First-principles data

Q: What does r2SCAN with HSE06 band edges give for H in an interstitial position (H(i)) in ScInF4 in C2/c?
A: The (0/-1) thermodynamic transition level above the valence band edge is 2.14 eV and the (0/-1) thermodynamic transition level below the conduction band edge is 1.54 eV.

Task: estimate the RPA+ on HSE06's orbitals result for Mg hopping between interstitial positions in zinc-blende ZnSe (charge state +2) (remark: this method missed its lab check).
Answer: migration energy E_m for 3D transport 0.83 eV

Q: What does r²SCAN give for La6Ir2O(0 1 0) in P2_1/c (top layer La, then La and Ir)?
A: The surface formation energy is 0.90 J m-2.

Task: estimate the r2SCAN with HSE06 band edges result for a vacancy on the Be sublattice (VBe) in Be2Ge2AsP3 in C2 (in the growth that favours it most).
Answer: defect formation energy with E_F halfway between the VBM and CBM 2.40 eV